DFT results

Ni4PtSc5 [P4/mmm], neutral Sc vacancy defect (VSc) (site 3 of 3), 40-atom cell by rev-vdW-DF2 => DOS within ~0.4 eV of EF 0.668 states/eV per atom
Al2BaSe4 [Cccm] by r2SCAN => ρ_calc 4.117 g cm⁻³, nearest-neighbor distance averaged over all atoms 2.533 angstrom, cell parameter a 6.207 angstrom, unit-cell edge length b 11.46 angstrom, lattice parameter c 11.50 angstrom, mean interatomic distance between aluminum and its 4 nearest neighbouring atoms 2.400 angstrom; vs measured: Al2BaSe4 (P4/nnc): density = 4.18 g/cm³ (directly measured density)
AgAl [Fd-3m], (001) surface, 10.0 Å film by r2SCAN => nearest-neighbor distance averaged over all atoms 2.820 angstrom, extent of the slab's atomic coordinates along the surface normal 8.045 angstrom, closest atom–atom distance 2.801 angstrom
Ag2Br6Mo [R-3] by rVV10 => DOS within ~0.2 eV of EF 0.532 states/eV per atom, spin polarization near the Fermi level 99.23 %, Hill-averaged shear modulus GH 9.35 GPa, Hill-averaged Young's modulus 24.87 GPa, C11 43.91 GPa, C12 25.17 GPa
Hf3Ge [P1], Si substituting for Ge, 1 in 8 by PET-MAD-S 1.6 (machine-learned potential) => substitution energy -0.12 eV
Au3Cu [Pm-3m], Ga-for-Cu substitution (GaCu), 12.5% Ga by HISS => DOS within ~0.4 eV of EF 0.238 states/eV per atom
SrMgPd5P2 [P4/mmm], Se substituting for P, 1 in 8 by r2SCAN => DOS within ~0.4 eV of EF 0.336 states/eV per atom
BaInPt2(11-20) slab [R-3m], 9.3 Å film by MVS (remark: doubtful) => DOS within ~0.2 eV of EF 0.423 states/eV per atom
VO2 [Cmcm] by r2SCAN => formation energy -2.62 eV/atom; vs measured: VO2 (II): formation enthalpy = -721 kJ/mol (298 K)
O2Zr(110) slab [Pca21], 3.6 Å film by LDA => CBM depth below vacuum 2.91 eV; vs measured: O2Zr (phase not stated): electron affinity = 2.07 eV
Mg3Pt2Rh(10-10) slab [P-3m1], 11.4 Å film by LDA => work function 4.36 eV
OScTi(110) slab [P4/nmm], 4.4 Å film by r2SCAN => work function 3.21 eV
MgO7Zn6 [R3m] by HSE06 => formation energy -1.70 eV/atom
MoTa5 [P-3m1] by EAM (force field) => C44 67.97 GPa, isotropic Poisson ratio (VRH) 0.335, longitudinal sound speed in the polycrystalline material 4.379 km/s, speed of sound (shear waves, polycrystal) 2.181 km/s, θD^el 280.4 K
MgHfZrPd [P4mm], (110) surface, 11.5 Å film by r2SCAN+SOC (remark: doubtful: it includes the strain energy of another functional's geometry) => surface energy per unit area 1.66 J m-2
ClOV [Pmmn], two-dimensional structure, 2 layers by rev-vdW-DF2 => magnetic moment 0.67 μB/atom
SrCa2N2 [P-3m1] by r2SCAN+rVV10 => CBM effective mass 0.28 m₀
low-temperature orthorhombic CNNa(001) slab [Pmmn], 4.9 Å film by HSE06 => theoretical minimum direct energy gap 6.752 eV
ordered ZnSe0.125Te0.875 [Cm], neutral Te vacancy defect (VTe) (site 4 of 5), 32-atom cell by WC => theoretical largest energy gap near the Fermi level 1.067 eV, theoretical occupied-unoccupied gap 1.067 eV
WP2 [Cmc21], Zn substituting for W, 1 in 12 by r2SCAN => cell parameter a 3.194 angstrom, unit-cell edge length b 11.22 angstrom, lattice parameter c 5.000 angstrom, ⟨dNN⟩ (dopant site, 7-fold coordination) 2.587 angstrom, change in cell volume per atom 1.027 %
Rh2B [Pnnm], (001) surface, 9.4 Å film by BLYP => work function 4.78 eV
Hg2S4SnZn [P-42m] by HSE06 => theoretical band gap Eg 0.77 eV
BiMnO4(110) slab [I41/amd], 10.2 Å film by HSE06 => largest atomic spin magnetic moment 2.167 μB
Pd2VZn(110) slab [P4/mmm], 5.8 Å film by HSE06 => work function 4.50 eV
V9Te2Se6 [P1] by MACE-MPA-0 (machine-learned potential) => Hill-averaged shear modulus GH 32.66 GPa, Hill-averaged Young's modulus 82.46 GPa, maximum zone-centre phonon frequency ω_max of the modelled cell 233.0 1/cm, formation energy referenced to the P1 phases of V9Se8 and V9Te8 13.82 meV atom⁻¹, isotropic Poisson ratio (VRH) 0.263, longitudinal sound speed in the polycrystalline material 4.006 km/s
Cu2SnTe3(010) slab [Imm2], 12.9 Å film by MS-B86bl => DOS within ~0.2 eV of EF 0.081 states/eV per atom
Ag2Au5(001) slab [C2/c], 11.2 Å film by r2SCAN => DOS within ~0.2 eV of EF 0.270 states/eV per atom
Zr2ZnSi [Amm2], (010) surface, 9.5 Å film by HSE06 (remark: doubtful: it includes the strain energy of another functional's geometry) => surface energy per unit area 2.23 J m-2
Hf3Zr3GaBi2 [P-62m] by SCAN => mean atomic volume 21.9 Å³ per atom
Ag3CuF8 [R-3m], Cd-for-Cu substitution (CdCu), 1 in 4 by r2SCAN+rVV10 => substitution energy -1.14 eV
Cs5CuO2Te [P4/mmm], neutral O vacancy defect (VO), 36-atom cell by DD-r2SCANH => theoretical occupied-unoccupied gap 1.606 eV
F5GaSr [C2/c], Cl-for-F substitution (ClF) (site 3 of 3), 1 in 20 by r2SCAN => average distance from the dopant site to its nearest neighbor 2.277 angstrom, change in cell volume per atom -4.183 %